Computed values

- PdIr$_{5}$U$_{2}$B$_{2}$ [P4/mmm]: r2SCAN+rVV10 ρ 16.98 g/cm^3, formation energy with respect to competing phases 153 meV atom⁻¹, cohesive energy of the solid 7.17 eV atom⁻¹, electronic density of states at the Fermi level N(E$_{F}$) 0.68 per eV per atom
- BiCdO2I [P4mm]: r2SCAN+rVV10 ρ 7.02 g/cm^3, formation energy with respect to competing phases 20 meV atom⁻¹, cohesive energy of the solid 3.38 eV atom⁻¹
- BiAuCa [F$\bar{4}$3m]: r²SCAN ρ 8.99 g/cm^3, formation energy with respect to competing phases -118 meV atom⁻¹, cohesive energy of the solid 3.41 eV atom⁻¹, electronic density of states at the Fermi level N(E$_{F}$) 0.09 per eV per atom
- V$_{3}$O$_{7}$ [C2/m]: r²SCAN ρ 3.30 g/cm^3, formation energy with respect to competing phases 55 meV atom⁻¹, cohesive energy of the solid 5.86 eV atom⁻¹, electronic density of states at the Fermi level N(E$_{F}$) 0.17 per eV per atom; vs measured: V3O7 (C2/c): density 3.46 g/cm³ (single crystal, macroscopic density)
- Ni$_{2}$Li$_{3}$Si$_{3}$ [Pn$\bar{3}$m]: PBE ρ 4.01 g/cm^3, formation energy with respect to competing phases 27 meV atom⁻¹, cohesive energy of the solid 3.86 eV atom⁻¹, electronic density of states at the Fermi level N(E$_{F}$) 0.32 per eV per atom
- Al$_{2}$Pt$_{4}$Y [P4$_{2}$/mnm]: PBE ρ 12.66 g/cm^3, cohesive energy of the solid 5.73 eV atom⁻¹, electronic density of states at the Fermi level N(E$_{F}$) 0.37 per eV per atom
- TaScO$_{4}$ [I4$_{1}$/a]: PBE ρ 7.18 g/cm^3, formation energy with respect to competing phases 72 meV atom⁻¹, cohesive energy of the solid 7.24 eV atom⁻¹
- CO$_{2}$ [Cmce]: r2SCAN+rVV10 ρ 1.81 g/cm^3, formation energy with respect to competing phases 9 meV atom⁻¹, cohesive energy of the solid 5.84 eV atom⁻¹; vs measured: CO2 (solid, Pa-3): density 1.56 g/cm³ (solid)
- NbCoBr$_{6}$ [C2]: r2SCAN+U+rVV10 ρ 4.60 g/cm^3, formation energy with respect to competing phases 38 meV atom⁻¹
- CoCrKP$_{2}$ [I$\bar{4}$m2]: r²SCAN ρ 3.68 g/cm^3, formation energy with respect to competing phases 26 meV atom⁻¹, cohesive energy of the solid 3.71 eV atom⁻¹, electronic density of states at the Fermi level N(E$_{F}$) 0.33 per eV per atom
- SnPt$_{3}$ [I4/mmm]: PBE ρ 17.38 g/cm^3, cohesive energy of the solid 5.23 eV atom⁻¹, electronic density of states at the Fermi level N(E$_{F}$) 1.01 per eV per atom
- CaGeB$_{2}$O$_{6}$ [R$\bar{3}$]: PBE ρ 3.69 g/cm^3, formation energy with respect to competing phases 13 meV atom⁻¹, cohesive energy of the solid 6.07 eV atom⁻¹